According to PBEsol+D3(BJ), tetragonal BaTeSe$_{2}$ (space group P4mm) (remark: doubtful: the k-mesh, or the interpolation on it, may be too coarse) has a mean density of states in a window of roughly ±0.4 eV centred on E$_{F}$ of 0.124 states/eV per atom.
At the r2SCAN level, the (11$\bar{2}$0) rhombohedral Mg$_{2}$Cd$_{2}$Se$_{3}$Te surface (space group R3m) (d$_{slab}$ = 6.5 Å) shows a surface formation energy of 0.4 J/m².
At the HSE06 level, the (110) cubic ScPdAuZn surface (space group F$\bar{4}$3m) (d$_{slab}$ = 13.5 Å) shows a theoretical band gap E$_{g}$ of 0.0 eV.
At the PBEsol level, a neutral vacancy on the vanadium sublattice in tetragonal TaV$_{2}$Mn$_{3}$ (space group P4/mmm) (24-site supercell, all Δμ = 0 relative to the elemental phases) shows a formation enthalpy of 4.4 eV.
According to LDA, the (110) tetragonal MgZrZn$_{2}$ surface (space group P4/mmm) (d$_{slab}$ = 10.9 Å) has an E$_{vac}$ − E$_{F}$ of 4.0 eV.
At the r2SCAN level, a film, in (001) orientation, of Au$_{3}$Ag$_{4}$ (thickness t ≈ 12 Å) shows an E$_{vac}$ − E$_{F}$ of 4.4 eV.
According to PBEsol, the (001) tetragonal Ti$_{6}$CN$_{2}$ surface (space group P4$_{2}$/mnm) (d$_{slab}$ = 4.6 Å) has a theoretical band gap E$_{g}$ of 0.0 eV.
According to r2SCAN+SOC, a neutral Ga antisite on the Ta site in tetragonal TaPd$_{9}$Ga$_{2}$ (space group P4/mmm) (48-atom host supercell) has a mean density of states in a window of roughly ±0.4 eV centred on E$_{F}$ of 0.457 states/eV per atom.
At the r2SCAN level, the (11$\bar{2}$0) rhombohedral SrCu surface (space group R$\bar{3}$m) (d$_{slab}$ = 4.3 Å) shows a nearest-neighbor distance averaged over all atoms of 2.688 Å, a film thickness measured between the outermost atomic centers of 2.014 Å and a shortest interatomic distance d$_{min}$ of 2.355 Å.
At the LDA level, tetragonal Ni$_{8}$Cu (space group I4/mmm) shows a magnetic moment of 0.5 μB/atom.
According to r2SCAN+rVV10, the (0001) surface of Ni2AgSn4 (space group R-3m) (8.8 Å film) has an E$_{vac}$ − E$_{F}$ of 4.3 eV.
According to rVV10, Nb substituting for W (next to 6 Se) in W3MoS2Se6 (space group Cm) (1 in 6) (remark: doubtful) has a net spin magnetization integrated over the cell of 0.179 μ_B and a largest single-site spin moment (m$_{max}$) of 0.042 μ_B.
At the PET-OMAD-S (machine-learned potential) level, NbMo3As6 (space group Cm) shows a volume per atom of 17 Å³ per atom.
At the r2SCAN level, the (110) tetragonal La$_{3}$Cu$_{2}$Zn surface (space group P4/mmm) (d$_{slab}$ = 10.3 Å) shows a surface formation energy of 0.8 J/m².
According to r2SCAN+SOC, a neutral Si interstitial in La2Rh3GaSi4 (space group P-4m2) (30-atom cell) has a mean density of states in a window of roughly ±0.4 eV centred on E$_{F}$ of 0.433 states/eV per atom.
According to PET-OMat-S (machine-learned potential), BeCd2SeTe2 (space group I-4m2) has a volume per atom of 29 Å³ per atom.
At the PBEsol+D3(BJ) level, a neutral H interstitial defect in monoclinic CaSb$_{2}$O$_{4}$ (space group C2/m) (28-atom host supercell) (remark: doubtful) shows a net spin magnetization integrated over the cell of 0.000 μ_B and a largest single-site spin moment (m$_{max}$) of 0.000 μ_B.
At the r2SCAN level, Sb substituting for S (2-fold site) in a sheet of Sn2S3 (1 in 18) (remark: doubtful) shows an E$_{vac}$ − E$_{F}$ of 5.0 eV.
According to HSE06, the (100) triclinic RbCl$_{3}$ surface (space group P$\bar{1}$) (d$_{slab}$ = 22.0 Å) has an EA of 3.8 eV.
At the r2SCAN level, the (010) monoclinic Rb$_{4}$Hg$_{2}$O surface (space group C2/m) (d$_{slab}$ = 10.7 Å) shows a mean density of states in a window of roughly ±0.2 eV centred on E$_{F}$ of 0.537 states/eV per atom.
At the PBEsol level, F substituting for O (next to 2 Nb and 1 V) in monoclinic VNbO$_{4}$ (space group P2/c) (1/16 substitution) shows a mean density of states in a window of roughly ±0.4 eV centred on E$_{F}$ of 0.445 states/eV per atom, a spin polarisation of the electronic states near the Fermi level of 88.99 %, a net spin magnetization integrated over the cell of 9 μ_B and a largest single-site spin moment (m$_{max}$) of 1.644 μ_B.
At the GFN1-xTB (tight binding) level, orthorhombic TaNb$_{2}$WSe$_{8}$ (space group Imm2) (remark: doubtful: the cell's symmetry or starting geometry may have kept it from a lower structure) shows a mean density of states in a window of roughly ±0.4 eV centred on E$_{F}$ of 0.769 states/eV per atom.
At the optB88-vdW level, the (100) surface of HfIr2In (space group I4/mmm) (4.3 Å film) shows an E$_{vac}$ − E$_{F}$ of 4.6 eV.
At the r2SCAN+D3(BJ) level, the (100) monoclinic Hf$_{2}$Ti$_{4}$In$_{3}$ surface (space group C2/m) (d$_{slab}$ = 20.7 Å) shows a mean density of states in a window of roughly ±0.2 eV centred on E$_{F}$ of 0.831 states/eV per atom.